First-principles data

Within rev-vdW-DF2, TaPt2S2Se4 (P3m1) (+2% axial strain in the [11-20] direction) is found to have a DOS near E_F (about ±0.2 eV) of 0.297 states/eV per atom, an E(ε) − E(0) of 2.887 meV per atom and a uniaxial stress (tension positive) of 2.183 GPa.

Fe5Pb (P-3m1) (with the lattice vectors of Fe5Ge) was studied in BEEF-vdW, where its DOS near E_F (about ±0.2 eV) equals 0.739 states/eV per atom, its spin polarization near E_F equals -22.72 % and its max. atomic spin moment m_s equals 2.421 μB.